Simulation summary

a Si dangling bond (backed by three O) near the interface of SiO2 on Si(001) (model 3), 3.6 Å into the amorphous SiO2 from interface 2, total charge 0, reaction: Si• + NH3 → Si-NH2 + H by r2SCAN+rVV10 + transition-state theory with a kT/h prefactor (remark: one path at one site in one model; the bonds that change differ from those named; the products have a lower arrangement; not checked against measurements) -> log10 k_−1 (k_−1 in s⁻¹, reverse step, ZPE-corrected) at 125 °C 9.5, log10 k_−1 (k_−1 in s⁻¹, reverse step, ZPE-corrected) at 400 °C 11.1
cubic Ag in Fm-3m, O interstitial migration by PBEsol on rescaled r2SCAN geometries (remark: the same calculation in r2SCAN missed its lab check on diffusivities) -> migration energy for three-dimensional diffusion excluding zero-point energy 0.49 eV, ZPE-corrected 3D migration barrier (ZPE from r2SCAN) 0.48 eV